GdScO3 with the perovskite structure, coherently strained (111) film, biaxial ε∥ = -2%, P21/c symmetry by DFT-PBEsol (remark: not checked against measurements) → strain energy relative to the stress-free cell 39.2 meV per formula unit, mean in-plane stress (positive if tensile) -4.2 GPa